r²SCAN+U predicts that KMo5O13 (space group P21) has an average Bader volume of K of 20.4 Å³, an average Bader volume of Mo of 9.6 Å³ and an average Bader volume of O of 13.7 Å³.
r2SCAN gives BiInNbO6 (space group P4_2nm, no. 102) an average Bader volume of Bi of 15.3 Å³, an average Bader volume of In of 11.7 Å³, an average Bader volume of Nb of 9.2 Å³ and an average Bader volume of O of 13.8 Å³.
r2SCAN gives Ru2GaSn (space group P4/mmm, no. 123) an average Bader volume of Ru of 16.9 Å³, an average Bader volume of Ga of 11.8 Å³ and an average Bader volume of Sn of 14.3 Å³.
r²SCAN+rVV10 predicts that MnPS3 (manganese thiophosphate) (space group C2/m, no. 12) has an average Bader volume of Mn of 11.6 Å³, an average Bader volume of P of 10.7 Å³ and an average Bader volume of S of 26.6 Å³.
r2SCAN predicts that Nb2OsPtSn2 (space group I-42d) has an average Bader volume of Nb of 15.4 Å³, an average Bader volume of Os of 24.3 Å³, an average Bader volume of Pt of 24.9 Å³ and an average Bader volume of Sn of 20.4 Å³.
r2SCAN predicts that AcBiSnO6 (space group P-31c, no. 163) has an average Bader volume of Bi of 12.6 Å³, an average Bader volume of Ac of 23.1 Å³, an average Bader volume of Sn of 10.0 Å³ and an average Bader volume of O of 15.9 Å³.
r2SCAN gives Sc6C2PS3 (space group C2/m, no. 12) an average Bader volume of Sc of 10.1 Å³, an average Bader volume of C of 18.8 Å³, an average Bader volume of P of 24.9 Å³ and an average Bader volume of S of 24.2 Å³.
r2SCAN predicts that Ti3Rh4In (space group Pmma, no. 51) has an average Bader volume of Ti of 9.6 Å³, an average Bader volume of Rh of 19.3 Å³ and an average Bader volume of In of 15.4 Å³.
r²SCAN+rVV10 predicts that Ni2InTe3 (space group P-3m1, no. 164) has an average Bader volume of Ni of 13.5 Å³, an average Bader volume of In of 22.6 Å³ and an average Bader volume of Te of 28.4 Å³.
r²SCAN+rVV10 gives Na6Ge2Se7 (space group C2/c, no. 15) an average Bader volume of Na of 10.5 Å³, an average Bader volume of Ge of 15.4 Å³ and an average Bader volume of Se of 41.9 Å³.
r2SCAN predicts that Ba2SrAlGe2 (space group Ibam, no. 72) has an average Bader volume of Ba of 35.2 Å³, an average Bader volume of Sr of 24.1 Å³, an average Bader volume of Al of 13.0 Å³ and an average Bader volume of Ge of 46.0 Å³.
r²SCAN+rVV10 gives CsEuBi (space group P4/nmm, no. 129) an average Bader volume of Cs of 46.1 Å³, an average Bader volume of Eu of 26.7 Å³ and an average Bader volume of Bi of 66.9 Å³.